DFT results

[HSE06-D3//r2SCAN+rVV10] SiH4 adsorbed on the clean β-Ga2O3(010) surface, non-dissociative adsorption, θ = 0.73 nm⁻² (remark: not checked against measurements; partly dissociated, with a bond stretched by over 18%; the surface is metastable, as it has a lower form; at best metastable, as a reacted form is lower in r2SCAN+rVV10): E_slab+ads − E_slab − E_ads,free = -1.60 eV
[r2SCAN+rVV10] CF4 adsorbed on fluorinated wurtzite ZnO(10-10), with 11.9 F per nm², coverage 0.75 per nm², intact (remark: the surface is metastable, as it has a lower form): surface deformation energy = 0.01 eV, adsorbate preparation energy = 0.01 eV, adsorbate-surface interaction energy E_int at the adsorbed geometry = -0.35 eV, E_c^nl contribution to E_ads = -0.19 eV, change in zero-point vibrational energy on adsorption = 0.02 eV, harmonic wavenumber of the highest-frequency adsorbate mode = 1254 1/cm
[RPBE//r2SCAN+rVV10] adsorbate-free InP(001) in the 2×4 mixed-dimer structure, reaction In(CH3)3(g) → In(CH3)2* + CH3* (dissociative adsorption; In(CH3)2 goes to the P atom and CH3 to the In atom) at the two atoms of one dimer (bare In and bare P), 2.77 nm² surface cell (remark: not checked against measurements): reactant adsorption energy (negative if bound) = -0.15 eV, ΔE_rxn from the separated reactants to the product = -0.66 eV
[transition-state theory on r2SCAN+rVV10] clean Mo(110), reaction AlEt3 → C6H14Al* + H* (by C-H scission; AlEt3 = triethylaluminium) at a full inhibitor layer of aniline (bound by aniline → C6H6N* + ½ H2; 2.6 per nm²), surface cell area 1.54 nm², p = 10 Pa (remark: not checked against measurements; with estimated vibrations): log10 of the prefactor of the reaction from the adsorbed state in s⁻¹ at 250 °C = 13.0, base-10 logarithm of the unimolecular rate constant from the adsorbed state in s⁻¹ at 250 °C = -8.2
[TASK] hydrogen interstitial close to the amorphous Al2O3/amorphous In3GaZn2O8 interface, host a-In3GaZn2O8, depth from interface 1: 0.5 Å, bonded neighbors: 1 O at q = +1, 1 In and 1 Zn at q = -1 (remark: one site in one model; one charge is only metastable; the glass itself may hold the carrier; its depth differs with its charge; the same calculation in HSE06 missed its lab check): E(+1/-1) − E_V, with E_V of amorphous In3GaZn2O8 = 2.49 eV
[RPBE on rescaled r2SCAN geometries] Ir [Fm-3m], H trapped at a vacancy, H next to 3 Ir: interstitial H–vacancy binding energy without zero-point correction (positive = attractive) = 0.88 eV, zero-point-corrected vacancy binding energy E_bind of interstitial H (ZPE from r2SCAN, positive when binding is favorable) = 0.79 eV
[DD-RSH-CAM] ordered Hf0.5Zr0.5O2 [P-1], Ti_i, chemically ordered alloy: Ti–O nearest-neighbour bond length for charge +4 = 1.80 Å, Ti–O nearest-neighbour bond length for charge +3 = 1.90 Å, Ti–O nearest-neighbour bond length for charge +2 = 1.92 Å, Ti–O nearest-neighbour bond length for charge +1 = 2.00 Å, Ti–O nearest-neighbour bond length for charge 0 = 2.01 Å
[PBEsol ΔSCF on r2SCAN+rVV10 geometries] β-Si3N4(0001) termination carrying 6.0 NH2 + 6.0 NH per nm², N atom (in C7H14HfN3; bonded to 2 C and Hf; accepting an H bond from N) of the adsorbed product of the step N-Hf(C5H5)(NMe2)2* + N2H4 → N-Hf(C5H5)(NMe2)(NHNH2)* + HNMe2 (earlier: HfCp(NMe2)3 binds at N-H and loses NMe2 as HNMe2), areal coverage of 0.67 per square nanometer (remark: not checked against measurements; the product may have lower forms): N 1s core-level shift (CLS) from the N site with 2 C and one Hf as bonded neighbors in gas-phase Hf(C5H5)(NMe2)3 = -1.36 eV
[ωB97M-V/SMD//B3LYP-D4] the aqueous oxidation of the Ge-Si bond of Ge(SiH3)(OH)2-SiH3 (a cluster model of SiGe) by ClO⁻, 3 further explicit waters, etchant at 1 mol/L, multistep oxidation (remark: this method missed its lab check): electronic energy of the pre-reaction complex with respect to the separated reactants = -51.9 kJ mol⁻¹, electronic energy of the first transition state (Si-O bond formation) relative to the separated reactants = -43.3 kJ mol⁻¹, electronic energy of the intermediate relative to the separated reactants (with the bond whole) = -47.6 kJ/mol, electronic energy of the second transition state relative to the separated reactants (Ge-O forms, Ge-Si breaks and O-Cl breaks) = -32.5 kJ/mol, ΔE_el(separated reactants → product complex) = -503.6 kJ mol⁻¹
[r2SCAN+rVV10] SiMe2(NMe2)2 adsorbed on bare bixbyite Y2O3(111), coverage 0.52 per nm², intact: shortest bond length between an C atom of the adsorbate and an Y atom of the surface = 3.05 Å, shortest bond length between an N atom of the adsorbate and an Y atom of the surface = 2.68 Å, largest Si-N bond length change, adsorbed minus free molecule = 0.072 Å, largest C-N bond length change, adsorbed minus free molecule = 0.030 Å, largest Si-C bond length change, adsorbed minus free molecule = -0.018 Å
[PBEsol on r2SCAN+rVV10 geometries] a shorted capacitor of wurtzite Al0.67Sc0.33N (0001) between B-ended TiB2(0001) electrodes, 8 cation planes thick, ordered alloy with zigzag chains of the rarer cation, AlB2-type TiB2 strained to fit the film, abrupt single-domain model (remark: not checked against measurements; the electrode is strained by up to 6.8%; an electrode reconstructed): normal component of the electric field within the film (negative if directed against the polarisation) = 7.4 MV/cm
[r²SCAN] amorphous InGaZnO4 with a low mass density of 5.24 g cm⁻³, O atom (bonded to 1 In and 2 Ga; 2.72 Å from the defect) at an O vacancy holding one H (charge +1; as H on metal; the missing O was bonded to 2 Ga and 1 Zn; nearest metals Ga at 1.7 Å, Zn at 1.8 Å, Ga at 2.8 Å, Zn at 3.4 Å and Ga at 3.7 Å) (remark: not checked against measurements; a learned potential made the glass; the structure isn't a minimum in HSE06; includes a lasting rearrangement of the glass; without the cell's charged background, about 0.2 eV higher per unit of positive charge; with the core hole its sign may differ): O 1s XPS binding energy shift (initial-state approximation) referenced to the mean of all O sites in the defect-free film = 0.44 eV, O 1s binding energy shift in the initial-state approximation, relative to the same atom without the defect = 0.41 eV